First-principles data

We ran r2SCAN on Irᵢ in N₃Ta₄ in #139 (vacancy-ordered rock-salt structure) and found that its q_Bader(Ir) is -1.58 e, its μ(Ir) is 0 μ_B, its trace of the relaxation volume tensor is 18.2 Å3 and its shortest iridium-tantalum distance is 2.34 Å.
When SiH₃SiH₂ on N(CH₃)₂-precovered Mo(321) (3.6 N(CH₃)₂/nm²) (A = 1.11 nm²) is calculated with RPBE//rev-vdW-DF2 (remark: the same calculation in rev-vdW-DF2 missed its lab check on clean surfaces; an adsorbed state may be short-lived), the formation energy referenced to gas-phase SiH₄ and H₂ is 0.68 eV.
We ran LAK on r2SCAN geometries on an O atom (bonded to 2 In and 2 Zn at 1.97 to 2.23 Å) in In-Zn-O in the amorphous phase (In:Zn at. ratio 1:2) (undefected host, quenched structure no. 6) (remark: such values missed their lab check; a learned potential made the glass) and found that its ¹⁷O NMR quadrupolar coupling parameter C_Q is 1.91 MHz.
When an ordered monolayer of the amine C18H39N (R-NH2 → RNH2*, R = octadecyl) on pristine (10-10) face of AlN (surface density 4.32 molecules per nm², 2 in each cell) is calculated with r2SCAN+rVV10 on rev-vdW-DF2 geometries (remark: not checked against measurements; protons moved, so the layer isn't quite the equation's product), the monolayer formation energy per molecule from the uncoated substrate and the vapor (negative values favorable) is -4.05 eV.
When [TiCl₂(OH)(H₂O)₃] dissolved in water (octahedral, spin multiplicity 2) is calculated with B3LYP-D4/C-PCM with no outer waters, the bond distance d(O–H) for the H with the most positive atomic charge is 0.972 Å, the ZPE is 228.8 kJ/mol and the coordination number of titanium is 6.
When the band of the W-C stretch of C bonded to O and W (2 modes per cell) at the reacting site after the step W(CO)6 → W(CO)5* + CO* on bare Ru(0001) (1.0 nm² cell) is calculated with PBEsol (remark: the product may have lower forms), the bond length averaged over the stretching bonds is 2.043 Å.
We ran binary-encounter-Bethe (BEB) theory on G0W0 levels//ωB97X-D3(BJ) on gaseous NiF(dmamp) (name: (1-dimethylamino-2-methyl-2-propoxo)fluoronickel) (remark: not checked against measurements) and found that its total EI cross section (10 eV) is 0.0770 Å², its total EI cross section (12 eV) is 0.571 Å², its total EI cross section (15 eV) is 2.35 Å², its total EI cross section (20 eV) is 7.05 Å², its total EI cross section (30 eV) is 14.6 Å² and its total EI cross section (50 eV) is 21.8 Å².
When the F_O–Ga_Zr center in baddeleyite (O₂Zr) (minimum-energy configuration at every charge state) is calculated with HSE06 (remark: not checked against measurements), the CTL (0/-2) referenced to the valence band edge, cell volume changed hydrostatically by -1.5% is 5.179 eV, the CTL (0/-2) referenced to the valence band edge, cell volume changed hydrostatically by +1.5% is 4.922 eV, the ε(0/-2) − E_VBM at +2% biaxial (001) strain is 4.757 eV, the thermodynamic transition level ε(0/-2) relative to the valence band maximum, uniaxial stress along [100] giving -1% strain is 5.118 eV and the thermodynamic transition level ε(0/-2) relative to the valence band maximum, uniaxial stress along [100] giving +1% strain is 4.966 eV.
When the reaction TaCp2(NH)* → TaCp2* + NH* on N-terminated ε-TaN(10-11) is calculated with rev-vdW-DF2, the d(Ta–N) at the transition state for the bond being cleaved is 3.05 Å, the rigid-slab imaginary frequency at the first-order saddle point, given as a positive number is 172 1/cm, the net charge on the adsorbate at the saddle point (Bader partitioning) is -1.05 e and the ZPE difference between transition state and initial state is -0.03 eV.
We ran HSE06 on a single arsenic vacancy near the interface of fully strained Al₀.₂₅Ga₀.₇₅As on (001)-oriented GaAs (7.8 angstroms inside the Al₀.₂₅Ga₀.₇₅As from interface 2, at a site with 1 Al and 3 Ga bonds) (remark: one site in one model) and found that its integrated spin density in charge state -2 is 1 μ_B, its minimum Al-Ga distance across the vacancy (q = -2) is 2.69 Å and its largest atomic Hirshfeld spin population, on Ga, charge state -2 is 0.28 μ_B.
We ran r2SCAN+rVV10 on the reaction Si-Si + CH3OH → Si-OCH3 + H-Si of one molecule with one Si-Si bond in hydrogenated amorphous SiC with 42 atomic percent hydrogen (simulated as Si₄₀C₄₄H₆₀) (site picked for a low transition state and a low product: 2.4 Å bond, attacked Si coordinated by 3 C and 1 Si, leaving Si coordinated by 3 C and 1 Si at 96°, 101°, 118° to the bond) (remark: this method missed its lab check on reaction energies; the glass is a bond-switching model) and found that its Gibbs energy of reaction Δ_rG (25 °C, all partial pressures 1 bar) is 0.20 eV, its Gibbs energy of reaction Δ_rG (400 °C, all partial pressures 1 bar) is 0.94 eV and its Gibbs energy of reaction Δ_rG (900 °C, all partial pressures 1 bar) is 1.87 eV.
We ran r2SCAN+rVV10 on the removal of one surface atom as GeO(g) on O adsorbed at 0.8 per nm² on H-terminated Ge(111) (one H on each top Ge) (cell area 1.25 nm²) (remark: not checked against measurements; an upper bound) and found that its removal energy of the most easily removed site found, with surface species providing any ligands is 4.24 eV.
When an In atom (bonded to 6 O; 3.04 Å from the defect) at interstitial H (charge -1; as a hydroxyl; nearest metals Zn at 2.3 Å, In at 2.5 Å, Ga at 2.8 Å, In at 3.0 Å and Zn at 3.2 Å) in amorphous In-Ga-Zn oxide (In:Ga:Zn = 5:1:6) is calculated with r2SCAN (remark: such values missed their lab check, which had only other elements; a learned potential made the glass; it may ionize in a larger cell; metals trap two of the electrons, and in HSE06 such forms are almost never as stable as charge +1; includes a lasting rearrangement of the glass), the nuclear quadrupole interaction constant C_Q(¹¹⁵In) is 100 MHz and the electric field gradient asymmetry parameter is 0.47.
We ran RPBE//rev-vdW-DF2 on the dissociation of SiH₂I₂* into SiHI₂* and H* on the Si-terminated NbSi₂(10-12) surface precovered with 13.7 Si atoms/nm² (A = 1.53 nm²) (remark: not checked against measurements; the layer has a lower arrangement that the search missed) and found that its energy change of the surface reaction, each species adsorbed on its own is -0.82 eV.
When the aqueous-phase Si-Si bond-breaking reaction of HF₂⁻ with SiH₂-SiH₂ in cyclic SiH₂(SiH₂)₅ (a model compound for amorphous Si) (with 3 extra explicit water molecules and 1 M etchant, via an associative route) is calculated with r2SCAN-D4/SMD//B3LYP-D4 (remark: this method missed its lab check; the change with temperature is unreliable), the log10(k_Eyring/s⁻¹) per bond at 80 °C with 1 mol/L etchant is -2.7.
When Hf(CH₃)* → Hf* + CH₃* on the Hf/N-terminated HfN(100) surface is calculated with r2SCAN+rVV10//rev-vdW-DF2 (remark: the same calculation in rev-vdW-DF2 missed its lab check), the energy barrier for the surface reaction from the adsorbed initial state is 1.10 eV.